Crystal, Space group, System, Functional, Remark, Result, observed
In₂GaAlO₆, R3, (0001) plane strained biaxially by -1.5%, PBEsol, -, lattice strain Δd/d_0 of the (0001) planes 1.254 %, -
BiSbSeTe₂, Imm2, -, PET-OMat-S (machine-learned potential), without LO-TO splitting, highest-frequency Γ mode without LO–TO splitting 148 1/cm, -
CuPt-ordered GaAlAs2, R3m, "+3% uniaxial strain along [0001], other dimensions held", GFN1-xTB (tight binding), -, lowest optical phonon frequency at Γ (imaginary shown as negative) 48.85 1/cm, -
HgZnSe2, P3m1, -, PBEsol, doubtful, elastic tensor component C44 16.66 GPa; ν (Hill average) 0.354; longitudinal sound velocity v_l (polycrystalline) 3.399 km/s; transverse wave speed c_T in a polycrystalline solid 1.616 km/s; elastic-constant Debye temperature T_D 183.7 K, -
SiGe, P6₃/mmc, -1.2% axial strain in the [112̄0] direction, PBE0@PBE, -, calculated bandgap energy 1.5 eV, "Si0.5Ge0.5 (alloy, amorphous): optical gap 1.45 eV (film, hydrogenated a-Si,Ge:H, about 50 at.% Ge, glow discharge, Tauc plot)"
CdZnO₂, R3m, (0001) plane strained biaxially by +0.5%, PET-OMat-S (machine-learned potential), -, V/N 15 A^3/atom, -
V₂Se₅, Cmmm, -, PET-OMat-S (machine-learned potential), -, lowest optical phonon frequency at Γ (imaginary shown as negative) -91.66 1/cm, -
ZrSiC₂, P3m1, -, LDA, -, lowest optical phonon frequency at Γ (imaginary shown as negative) 24.81 1/cm, -
KBaI₃, P4/mbm, -, PBE, -, calculated bandgap energy 3.3 eV, -
mercurous bromide, I4/mmm, under +2.25% shear between [110] and [001], r2SCAN+rVV10, -, calculated min. direct gap 2.849 eV, -
CuBiAsCl, R3m, under 1 GPa, PBE, -, a 3.931 Å; lattice parameter c 24.79 Å; density 5.750 g/cm3; ⟨d_NN⟩ 2.464 Å, -
Sc₂Al₅BN₈, P3m1, -, PBE, doubtful, m_e* 1.08 m_e, -